With r2SCAN+rVV10, we obtain for amorphous Sn38Zn36Ga26 oxide (remark: a learned potential made the glass) a harmonic phonon specific heat at 100 K of 0.189 J g⁻¹ K⁻¹, a harmonic phonon specific heat at 150 K of 0.276 J g⁻¹ K⁻¹, a harmonic phonon specific heat at 200 K of 0.344 J g⁻¹ K⁻¹, a harmonic phonon specific heat at 250 K of 0.395 J g⁻¹ K⁻¹, a harmonic phonon specific heat at room temperature of 0.432 J g⁻¹ K⁻¹ and a harmonic phonon specific heat at 400 K of 0.479 J g⁻¹ K⁻¹. With r2SCAN+rVV10, we obtain for amorphous silicon lanthanum oxide (La/(Si+La) = 0.28) (remark: a learned potential made the glass) a harmonic phonon specific heat at 100 K of 0.216 J g⁻¹ K⁻¹, a harmonic phonon specific heat at 150 K of 0.318 J g⁻¹ K⁻¹, a harmonic phonon specific heat at 200 K of 0.400 J g⁻¹ K⁻¹, a harmonic phonon specific heat at 250 K of 0.466 J g⁻¹ K⁻¹, a harmonic phonon specific heat at room temperature of 0.521 J g⁻¹ K⁻¹ and a harmonic phonon specific heat at 400 K of 0.602 J g⁻¹ K⁻¹. With DFT-r2SCAN, we obtain for amorphous Ni-Y-Si (36 at.% Y and 8 at.% Si, balance Ni) (remark: a learned potential made the glass) a harmonic phonon specific heat at 100 K of 0.249 J g⁻¹ K⁻¹, a harmonic phonon specific heat at 150 K of 0.304 J g⁻¹ K⁻¹, a harmonic phonon specific heat at 200 K of 0.330 J g⁻¹ K⁻¹, a harmonic phonon specific heat at 250 K of 0.344 J g⁻¹ K⁻¹, a harmonic phonon specific heat at room temperature of 0.352 J g⁻¹ K⁻¹ and a harmonic phonon specific heat at 400 K of 0.360 J g⁻¹ K⁻¹. With r2SCAN+rVV10, we obtain for amorphous In-Al-O (cation ratio In:Al = 61:39) (remark: a learned potential made the glass) a harmonic phonon specific heat at 500 K of 0.526 J g⁻¹ K⁻¹ and a harmonic phonon specific heat at 600 K of 0.546 J g⁻¹ K⁻¹. Calculations on amorphous Si53H26N11C10 at 2.254 g/cm³ with r2SCAN+rVV10 (remark: a learned potential made the glass; the alloy has partly unmixed) yield a harmonic phonon specific heat at 100 K of 0.281 J g⁻¹ K⁻¹, a harmonic phonon specific heat at 150 K of 0.457 J g⁻¹ K⁻¹, a harmonic phonon specific heat at 200 K of 0.604 J g⁻¹ K⁻¹, a harmonic phonon specific heat at 250 K of 0.722 J g⁻¹ K⁻¹, a harmonic phonon specific heat at room temperature of 0.816 J g⁻¹ K⁻¹ and a harmonic phonon specific heat at 400 K of 0.952 J g⁻¹ K⁻¹. Calculations on amorphous silicon barium oxide (Ba/(Si+Ba) = 0.39) with r2SCAN+rVV10 (remark: a learned potential made the glass) yield a harmonic phonon specific heat at 500 K of 0.563 J g⁻¹ K⁻¹ and a harmonic phonon specific heat at 600 K of 0.591 J g⁻¹ K⁻¹. Calculations on amorphous Hf63Si37 oxide with r2SCAN+rVV10 (remark: a learned potential made the glass) yield a harmonic phonon specific heat at 500 K of 0.411 J g⁻¹ K⁻¹ and a harmonic phonon specific heat at 600 K of 0.430 J g⁻¹ K⁻¹. Calculations on amorphous hafnium zirconium yttrium titanium oxide (Zr/(Hf+Zr+Y+Ti) = 0.29, Y/(Hf+Zr+Y+Ti) = 0.12, Ti/(Hf+Zr+Y+Ti) = 0.08) with r2SCAN+rVV10 (remark: a learned potential made the glass) yield a harmonic phonon specific heat at 500 K of 0.403 J g⁻¹ K⁻¹ and a harmonic phonon specific heat at 600 K of 0.416 J g⁻¹ K⁻¹. Calculations on amorphous Ge33Se67 with r2SCAN+rVV10 (remark: a learned potential made the glass) yield a harmonic phonon specific heat at 500 K of 0.317 J g⁻¹ K⁻¹ and a harmonic phonon specific heat at 600 K of 0.319 J g⁻¹ K⁻¹. With DFT-r2SCAN, we obtain for amorphous Co-B-Fe (35 at.% B and 20 at.% Fe, balance Co) (remark: a learned potential made the glass) a harmonic phonon specific heat at 100 K of 0.219 J g⁻¹ K⁻¹, a harmonic phonon specific heat at 150 K of 0.329 J g⁻¹ K⁻¹, a harmonic phonon specific heat at 200 K of 0.403 J g⁻¹ K⁻¹, a harmonic phonon specific heat at 250 K of 0.454 J g⁻¹ K⁻¹, a harmonic phonon specific heat at room temperature of 0.488 J g⁻¹ K⁻¹ and a harmonic phonon specific heat at 400 K of 0.531 J g⁻¹ K⁻¹. With r2SCAN+rVV10, we obtain for amorphous Ti88Ta12 oxide (remark: a learned potential made the glass) a harmonic phonon specific heat at 100 K of 0.207 J g⁻¹ K⁻¹, a harmonic phonon specific heat at 150 K of 0.334 J g⁻¹ K⁻¹, a harmonic phonon specific heat at 200 K of 0.437 J g⁻¹ K⁻¹, a harmonic phonon specific heat at 250 K of 0.515 J g⁻¹ K⁻¹, a harmonic phonon specific heat at room temperature of 0.572 J g⁻¹ K⁻¹ and a harmonic phonon specific heat at 400 K of 0.647 J g⁻¹ K⁻¹. Calculations on amorphous Se-Sb-Ge-P (31 at.% Sb, 23 at.% Ge and 7 at.% P, balance Se) with r2SCAN+rVV10 (remark: a learned potential made the glass) yield a harmonic phonon specific heat at 100 K of 0.205 J g⁻¹ K⁻¹, a harmonic phonon specific heat at 150 K of 0.240 J g⁻¹ K⁻¹, a harmonic phonon specific heat at 200 K of 0.257 J g⁻¹ K⁻¹, a harmonic phonon specific heat at 250 K of 0.266 J g⁻¹ K⁻¹, a harmonic phonon specific heat at room temperature of 0.272 J g⁻¹ K⁻¹ and a harmonic phonon specific heat at 400 K of 0.277 J g⁻¹ K⁻¹. Calculations on amorphous Se-Sb-Te-Ge (17 at.% Sb, 10 at.% Te and 9 at.% Ge, balance Se) with r2SCAN+rVV10 (remark: a learned potential made the glass) yield a harmonic phonon specific heat at 100 K of 0.204 J g⁻¹ K⁻¹, a harmonic phonon specific heat at 150 K of 0.237 J g⁻¹ K⁻¹, a harmonic phonon specific heat at 200 K of 0.252 J g⁻¹ K⁻¹, a harmonic phonon specific heat at 250 K of 0.260 J g⁻¹ K⁻¹, a harmonic phonon specific heat at room temperature of 0.264 J g⁻¹ K⁻¹ and a harmonic phonon specific heat at 400 K of 0.269 J g⁻¹ K⁻¹. Calculations on amorphous Hf59Si41 oxide with r2SCAN+rVV10 (remark: a learned potential made the glass) yield a harmonic phonon specific heat at 100 K of 0.140 J g⁻¹ K⁻¹, a harmonic phonon specific heat at 150 K of 0.210 J g⁻¹ K⁻¹, a harmonic phonon specific heat at 200 K of 0.266 J g⁻¹ K⁻¹, a harmonic phonon specific heat at 250 K of 0.310 J g⁻¹ K⁻¹, a harmonic phonon specific heat at room temperature of 0.345 J g⁻¹ K⁻¹ and a harmonic phonon specific heat at 400 K of 0.395 J g⁻¹ K⁻¹. Calculations on amorphous tantalum silicon titanium oxide (Si/(Ta+Si+Ti) = 0.43, Ti/(Ta+Si+Ti) = 0.07) with r2SCAN+rVV10 (remark: a learned potential made the glass) yield a harmonic phonon specific heat at 500 K of 0.478 J g⁻¹ K⁻¹ and a harmonic phonon specific heat at 600 K of 0.501 J g⁻¹ K⁻¹. With r2SCAN+rVV10, we obtain for amorphous HfSiON (30.6 at.% Hf, 7.7 at.% Si, 32.1 at.% O and 29.6 at.% N) (remark: a learned potential made the glass) a harmonic phonon specific heat at 100 K of 0.114 J g⁻¹ K⁻¹, a harmonic phonon specific heat at 150 K of 0.167 J g⁻¹ K⁻¹, a harmonic phonon specific heat at 200 K of 0.210 J g⁻¹ K⁻¹, a harmonic phonon specific heat at 250 K of 0.245 J g⁻¹ K⁻¹, a harmonic phonon specific heat at room temperature of 0.271 J g⁻¹ K⁻¹ and a harmonic phonon specific heat at 400 K of 0.307 J g⁻¹ K⁻¹. Calculations on amorphous SiBaYON (31 at.% Si, 8.9 at.% Ba, 2.5 at.% Y, 23 at.% O and 34.5 at.% N) with r2SCAN+rVV10 (remark: a learned potential made the glass) yield a harmonic phonon specific heat at 100 K of 0.184 J g⁻¹ K⁻¹, a harmonic phonon specific heat at 150 K of 0.281 J g⁻¹ K⁻¹, a harmonic phonon specific heat at 200 K of 0.365 J g⁻¹ K⁻¹, a harmonic phonon specific heat at 250 K of 0.435 J g⁻¹ K⁻¹, a harmonic phonon specific heat at room temperature of 0.494 J g⁻¹ K⁻¹ and a harmonic phonon specific heat at 400 K of 0.580 J g⁻¹ K⁻¹. Calculations on amorphous silicon boron aluminum oxide (B/(Si+B+Al) = 0.35, Al/(Si+B+Al) = 0.28) with r2SCAN+rVV10 (remark: a learned potential made the glass) yield a harmonic phonon specific heat at 500 K of 1.05 J g⁻¹ K⁻¹ and a harmonic phonon specific heat at 600 K of 1.13 J g⁻¹ K⁻¹. Calculations on amorphous Te-Ge (23 at.% Ge, balance Te) with r2SCAN+rVV10 (remark: a learned potential made the glass) yield a harmonic phonon specific heat at 100 K of 0.175 J g⁻¹ K⁻¹, a harmonic phonon specific heat at 150 K of 0.195 J g⁻¹ K⁻¹, a harmonic phonon specific heat at 200 K of 0.204 J g⁻¹ K⁻¹, a harmonic phonon specific heat at 250 K of 0.209 J g⁻¹ K⁻¹, a harmonic phonon specific heat at room temperature of 0.211 J g⁻¹ K⁻¹ and a harmonic phonon specific heat at 400 K of 0.214 J g⁻¹ K⁻¹. Calculations on amorphous Zn₂SnO₄ with r2SCAN+rVV10 (remark: a learned potential made the glass) yield a harmonic phonon specific heat at 100 K of 0.201 J g⁻¹ K⁻¹, a harmonic phonon specific heat at 150 K of 0.288 J g⁻¹ K⁻¹, a harmonic phonon specific heat at 200 K of 0.355 J g⁻¹ K⁻¹, a harmonic phonon specific heat at 250 K of 0.403 J g⁻¹ K⁻¹, a harmonic phonon specific heat at room temperature of 0.438 J g⁻¹ K⁻¹ and a harmonic phonon specific heat at 400 K of 0.482 J g⁻¹ K⁻¹. Calculations on amorphous Fe-P (13 at.% P, balance Fe) with DFT-r2SCAN (remark: a learned potential made the glass) yield a harmonic phonon specific heat at 100 K of 0.246 J g⁻¹ K⁻¹, a harmonic phonon specific heat at 150 K of 0.338 J g⁻¹ K⁻¹, a harmonic phonon specific heat at 200 K of 0.387 J g⁻¹ K⁻¹, a harmonic phonon specific heat at 250 K of 0.415 J g⁻¹ K⁻¹, a harmonic phonon specific heat at room temperature of 0.432 J g⁻¹ K⁻¹ and a harmonic phonon specific heat at 400 K of 0.450 J g⁻¹ K⁻¹. Calculations on amorphous Zr60La40 oxide with r2SCAN+rVV10 (remark: a learned potential made the glass) yield a harmonic phonon specific heat at 100 K of 0.176 J g⁻¹ K⁻¹, a harmonic phonon specific heat at 150 K of 0.262 J g⁻¹ K⁻¹, a harmonic phonon specific heat at 200 K of 0.325 J g⁻¹ K⁻¹, a harmonic phonon specific heat at 250 K of 0.369 J g⁻¹ K⁻¹, a harmonic phonon specific heat at room temperature of 0.400 J g⁻¹ K⁻¹ and a harmonic phonon specific heat at 400 K of 0.438 J g⁻¹ K⁻¹. With r2SCAN+rVV10, we obtain for amorphous Al63Si32Ti5 oxide (remark: a learned potential made the glass) a harmonic phonon specific heat at 100 K of 0.241 J g⁻¹ K⁻¹, a harmonic phonon specific heat at 150 K of 0.404 J g⁻¹ K⁻¹, a harmonic phonon specific heat at 200 K of 0.547 J g⁻¹ K⁻¹, a harmonic phonon specific heat at 250 K of 0.665 J g⁻¹ K⁻¹, a harmonic phonon specific heat at room temperature of 0.761 J g⁻¹ K⁻¹ and a harmonic phonon specific heat at 400 K of 0.898 J g⁻¹ K⁻¹. With DFT-r2SCAN, we obtain for amorphous Fe-Co-Zr (34 at.% Co and 13 at.% Zr, balance Fe) (remark: a learned potential made the glass; some cells are partly ordered) a harmonic phonon specific heat at 100 K of 0.233 J g⁻¹ K⁻¹, a harmonic phonon specific heat at 150 K of 0.308 J g⁻¹ K⁻¹, a harmonic phonon specific heat at 200 K of 0.345 J g⁻¹ K⁻¹, a harmonic phonon specific heat at 250 K of 0.365 J g⁻¹ K⁻¹, a harmonic phonon specific heat at room temperature of 0.376 J g⁻¹ K⁻¹ and a harmonic phonon specific heat at 400 K of 0.389 J g⁻¹ K⁻¹. With r2SCAN+rVV10, we obtain for amorphous Ti54Bi46 oxide (remark: a learned potential made the glass) a harmonic phonon specific heat at 100 K of 0.163 J g⁻¹ K⁻¹, a harmonic phonon specific heat at 150 K of 0.235 J g⁻¹ K⁻¹, a harmonic phonon specific heat at 200 K of 0.290 J g⁻¹ K⁻¹, a harmonic phonon specific heat at 250 K of 0.330 J g⁻¹ K⁻¹, a harmonic phonon specific heat at room temperature of 0.359 J g⁻¹ K⁻¹ and a harmonic phonon specific heat at 400 K of 0.395 J g⁻¹ K⁻¹. With r2SCAN+rVV10, we obtain for amorphous Si55Y36Mg9 oxide (remark: a learned potential made the glass) a harmonic phonon specific heat at 100 K of 0.229 J g⁻¹ K⁻¹, a harmonic phonon specific heat at 150 K of 0.353 J g⁻¹ K⁻¹, a harmonic phonon specific heat at 200 K of 0.451 J g⁻¹ K⁻¹, a harmonic phonon specific heat at 250 K of 0.528 J g⁻¹ K⁻¹, a harmonic phonon specific heat at room temperature of 0.590 J g⁻¹ K⁻¹ and a harmonic phonon specific heat at 400 K of 0.678 J g⁻¹ K⁻¹. Calculations on amorphous Nb34Zr30Y20Sc16 oxide with r2SCAN+rVV10 (remark: a learned potential made the glass) yield a harmonic phonon specific heat at 100 K of 0.192 J g⁻¹ K⁻¹, a harmonic phonon specific heat at 150 K of 0.299 J g⁻¹ K⁻¹, a harmonic phonon specific heat at 200 K of 0.382 J g⁻¹ K⁻¹, a harmonic phonon specific heat at 250 K of 0.443 J g⁻¹ K⁻¹, a harmonic phonon specific heat at room temperature of 0.487 J g⁻¹ K⁻¹ and a harmonic phonon specific heat at 400 K of 0.543 J g⁻¹ K⁻¹. Calculations on amorphous ITZO (Zn:In:Sn = 50:40:10) with r2SCAN+rVV10 (remark: a learned potential made the glass) yield a harmonic phonon specific heat at 100 K of 0.192 J g⁻¹ K⁻¹, a harmonic phonon specific heat at 150 K of 0.274 J g⁻¹ K⁻¹, a harmonic phonon specific heat at 200 K of 0.336 J g⁻¹ K⁻¹, a harmonic phonon specific heat at 250 K of 0.380 J g⁻¹ K⁻¹, a harmonic phonon specific heat at room temperature of 0.412 J g⁻¹ K⁻¹ and a harmonic phonon specific heat at 400 K of 0.450 J g⁻¹ K⁻¹. Calculations on amorphous Si85Y9Al6 oxynitride with 37% N with r2SCAN+rVV10 (remark: a learned potential made the glass) yield a harmonic phonon specific heat at 100 K of 0.209 J g⁻¹ K⁻¹, a harmonic phonon specific heat at 150 K of 0.350 J g⁻¹ K⁻¹, a harmonic phonon specific heat at 200 K of 0.473 J g⁻¹ K⁻¹, a harmonic phonon specific heat at 250 K of 0.578 J g⁻¹ K⁻¹, a harmonic phonon specific heat at room temperature of 0.666 J g⁻¹ K⁻¹ and a harmonic phonon specific heat at 400 K of 0.798 J g⁻¹ K⁻¹. Calculations on amorphous Ta70La30 oxide with r2SCAN+rVV10 (remark: a learned potential made the glass) yield a harmonic phonon specific heat at 100 K of 0.136 J g⁻¹ K⁻¹, a harmonic phonon specific heat at 150 K of 0.194 J g⁻¹ K⁻¹, a harmonic phonon specific heat at 200 K of 0.239 J g⁻¹ K⁻¹, a harmonic phonon specific heat at 250 K of 0.273 J g⁻¹ K⁻¹, a harmonic phonon specific heat at room temperature of 0.297 J g⁻¹ K⁻¹ and a harmonic phonon specific heat at 400 K of 0.330 J g⁻¹ K⁻¹. Calculations on amorphous indium silicon oxide (Si/(In+Si) = 0.29) with r2SCAN+rVV10 (remark: a learned potential made the glass) yield a harmonic phonon specific heat at 100 K of 0.183 J g⁻¹ K⁻¹, a harmonic phonon specific heat at 150 K of 0.264 J g⁻¹ K⁻¹, a harmonic phonon specific heat at 200 K of 0.328 J g⁻¹ K⁻¹, a harmonic phonon specific heat at 250 K of 0.376 J g⁻¹ K⁻¹, a harmonic phonon specific heat at room temperature of 0.413 J g⁻¹ K⁻¹ and a harmonic phonon specific heat at 400 K of 0.464 J g⁻¹ K⁻¹. Calculations on amorphous Se-Te-Sb-S (28 at.% Te, 24 at.% Sb and 20 at.% S, balance Se) with r2SCAN+rVV10 (remark: a learned potential made the glass) yield a harmonic phonon specific heat at 500 K of 0.263 J g⁻¹ K⁻¹ and a harmonic phonon specific heat at 600 K of 0.264 J g⁻¹ K⁻¹.